Simulation summary

| Formula | Symmetry | System | Method | Result |
|---|---|---|---|---|
| TiRu2Ni | P4/mmm | - | DFT-r2SCAN | a 3.782 angstrom; lattice constant c 3.669 angstrom; density 9.770 g/cm³; average nearest-neighbor distance 2.634 angstrom; mean nearest-neighbour (NN) distance of titanium for a coordination number of 12 2.648 angstrom |
| V6MoAl | Pm-3 | neutral Al-site vacancy (v(Al)), 32-atom cell | DFT-r2SCAN | DOS within ~0.4 eV of EF 1.179 states/eV per atom |